Simulation summary

When BaSr₈Ca₄(100) surface in I4/m (22.1 Å thick) is calculated with HSE03, the density of states within about 0.2 eV of the Fermi energy is 1.181 states/eV per atom.
We ran SOGGA on a (101̄0)-oriented slab of KCoCl₃ (thickness t ≈ 12 Å (ordered-cell indices), Cs substitution at the outermost K sites) and found that its density of states within about 0.2 eV of the Fermi energy is 0.845 states/eV per atom, its near-EF spin polarization is -95.15 % and its largest local spin magnetic moment μ_spin is 2.428 Bohr magnetons.